Simulation summary

Task: estimate the hybrid DFT (HSE06) result for Li incorporated on the Hf sublattice (Li_Hf) in hafnium zirconate (HfZrO₄) (space group P2₁) (ordered alloy).
Answer: d_min(Li–O), q = -3 2.01 angstrom and off-center displacement of Li (charge state -3) 0.34 angstrom